DFT results

Calculations on Mn₄FeCo₁₀Ga₅ (R3̄m) with r²SCAN yield a net magnetization of 0.0 μ_B/atom.
Calculations on K(NH₃)₂S (C2/c) with r²SCAN+rVV10 yield a volume of 11 Å3/atom.
Calculations on LaMgNi₂Zn₂ (P3̄m1) with r²SCAN yield a ΔEf of -0.3 eV/atom.
Calculations on RaPb(BO₃)₂ (R3̄) with r²SCAN yield an energy above hull (E_hull) of 0.0 meV atom⁻¹, a cohesive energy Ec of 5.66 eV/atom, a mass density of 6.42 g/cm^3 and a ΔEf with SOC of -2.263 eV/atom.